Calculated properties

BaC2 [C2/c, No. 15] was studied in DFT-PBEsol, where its mean distance between the barium site and the 10 closest atoms equals 3.146 angstrom.